Crystal	Symmetry	Case	Functional	Remark	Result
Sr$_2$MgPd$_4$Sb$_3$	P$\bar{4}$m2	neutral Sb vacancy (5-fold site), cell size N$_{atoms}$ = 30	DFT (r2SCAN)	-	N(E) within ~0.4 eV of E$_F$ 0.397 states/eV per atom
PbSnSe$_3$	C2	-	SG4	-	N(E) within ~0.4 eV of E$_F$ 0.255 states/eV per atom
GdSnO	P4/nmm	neutral O vacancy, cell size N$_{atoms}$ = 24	DFT (PBEsol)	doubtful	N(E) within ~0.4 eV of E$_F$ 0.598 states/eV per atom; total spin moment m$_s$ of the cell 56.8 μB
Sr2NiCuAs2	P-6m2	neutral Cu-on-As antisite (next to 3 Cu), 24-atom cell	BEEF-vdW	doubtful	N(E) within ~0.4 eV of E$_F$ 0.403 states/eV per atom
BaAg$_{10}$Zn$_2$	P$\bar{1}$	neutral Zn vacancy, cell size N$_{atoms}$ = 26	DFT (PBEsol)	-	N(E) within ~0.4 eV of E$_F$ 0.326 states/eV per atom
ditantalum silicide	I4/mcm	substitutional Mg on the Si site, 25% Mg doping	DFT (LDA)	-	N(E) within ~0.4 eV of E$_F$ 0.639 states/eV per atom
La$_8$SiSb$_5$	I$\bar{4}$	neutral La vacancy (3-fold site), cell size N$_{atoms}$ = 28	r2SCAN+SOC	-	N(E) within ~0.4 eV of E$_F$ 0.786 states/eV per atom
trinickel nitride	P6$_3$22	neutral N self-interstitial, cell size N$_{atoms}$ = 24	v2-sregTM	-	N(E) within ~0.4 eV of E$_F$ 0.584 states/eV per atom
Pd$_2$In$_3$	P$\bar{3}$m1	substitutional Be on the Pd site, substitution level 1/18	r2SCAN+D3(BJ)-ATM	-	N(E) within ~0.4 eV of E$_F$ 0.243 states/eV per atom
Nb$_8$CN$_3$	P$\bar{3}$m1	neutral C-on-N antisite defect (site 2 of 2), cell size N$_{atoms}$ = 48	r2SCAN+SOC	-	N(E) within ~0.4 eV of E$_F$ 0.412 states/eV per atom
Sr$_2$Si$_3$	Cmcm	-	DFT (LDA)	-	N(E) within ~0.4 eV of E$_F$ 0.480 states/eV per atom
La2AgGa10	C2/m	neutral Ga vacancy (site 3 of 4), 26-atom cell	DFT (LDA)	-	N(E) within ~0.4 eV of E$_F$ 0.330 states/eV per atom
Sc4ZrN4	I4/m	neutral Zr vacancy, 36-atom cell	BEEF-vdW	-	N(E) within ~0.4 eV of E$_F$ 0.361 states/eV per atom
HfIrAl$_2$	Cmcm	substitutional Ru on the Ir site, substitution level 1/8	DFT (r2SCAN)	-	N(E) within ~0.4 eV of E$_F$ 0.467 states/eV per atom
Y$_2$Cu$_3$Zn$_4$Al	P$\bar{4}$m2	neutral Al self-interstitial, cell size N$_{atoms}$ = 40	SOGGA	-	N(E) within ~0.4 eV of E$_F$ 0.511 states/eV per atom
LaZr$_8$	I4/mmm	neutral Zr vacancy (next to 2 La and 10 Zr), cell size N$_{atoms}$ = 27	DFT (r2SCAN)	-	N(E) within ~0.4 eV of E$_F$ 1.267 states/eV per atom
Ti$_3$In	Pm$\bar{3}$n	-	hybrid DFT (HSE06)	-	N(E) within ~0.4 eV of E$_F$ 0.990 states/eV per atom
La$_3$NiCu$_3$	C2/m	-	HSE12s	-	N(E) within ~0.4 eV of E$_F$ 0.605 states/eV per atom
Pt$_2$AuZn$_7$	P3m1	substitutional Co on the Pt site (8-fold site), substitution level 1/6	r2SCAN+rVV10	-	N(E) within ~0.4 eV of E$_F$ 0.342 states/eV per atom
Ta3TiVC5	R3m	neutral V-on-Ti antisite, 40-atom cell	hybrid DFT (HSE06)	-	N(E) within ~0.4 eV of E$_F$ 0.269 states/eV per atom
WSiC$_2$	R3m	neutral W vacancy, cell size N$_{atoms}$ = 28	LAK	-	N(E) within ~0.4 eV of E$_F$ 0.319 states/eV per atom
La$_5$Ga$_4$Al	P4/mmm	-	vdW-DF3-opt1	-	N(E) within ~0.4 eV of E$_F$ 0.716 states/eV per atom
Hf$_2$ZnSi	P$\bar{1}$	substitutional Pb on the Si site, substitution level 1/8	BEEF-vdW	-	N(E) within ~0.4 eV of E$_F$ 0.569 states/eV per atom
Ca$_2$Pd$_6$As$_3$	P31m	substitutional Cd on the Ca site, substitution level 1/6	DFT (r2SCAN)	-	N(E) within ~0.4 eV of E$_F$ 0.319 states/eV per atom
Cs$_2$Fe$_4$Sb$_3$P	Amm2	-	WC	-	N(E) within ~0.4 eV of E$_F$ 0.785 states/eV per atom; spin polarization near the Fermi level -48.32 %; maximum local spin moment 1.036 μB
HfZr$_3$GaSi	C2	-	DFT (PBEsol)	-	N(E) within ~0.4 eV of E$_F$ 0.812 states/eV per atom; arithmetic mean of the Voigt and Reuss shear moduli 79.61 GPa; Young's modulus (Voigt–Reuss–Hill average) 197.6 GPa; max. Γ phonon freq. (computed cell) 318.9 cm^-1; E$_{mix}$ (ref. Zr$_4$GaSi and Hf$_4$GaSi, both I422) 1.622 meV per atom; ν (Hill average) 0.241
Ti$_2$Ir$_3$Rh$_3$	P$\bar{6}$m2	substitutional vanadium on the Ti site (site 2 of 2), substitution level 1/6	DFT (PBEsol)	-	N(E) within ~0.4 eV of E$_F$ 0.821 states/eV per atom
Ba$_2$SnSb$_2$	C2/m	-	DFT (PBEsol)	-	N(E) within ~0.4 eV of E$_F$ 0.437 states/eV per atom
NiAs-type titanium(II) selenide	-	substitutional Zn on the Ti site, substitution level 1/18	HISS	-	N(E) within ~0.4 eV of E$_F$ 0.451 states/eV per atom
SrAl	Cmcm	-	hybrid DFT (HSE06)	-	N(E) within ~0.4 eV of E$_F$ 0.615 states/eV per atom
HfTi4C5	R-3m	-	HISS	-	N(E) within ~0.4 eV of E$_F$ 0.086 states/eV per atom
La$_3$Pt$_4$Zn$_4$	C2/m	neutral La self-interstitial, cell size N$_{atoms}$ = 33	DFT (r2SCAN)	-	N(E) within ~0.4 eV of E$_F$ 0.523 states/eV per atom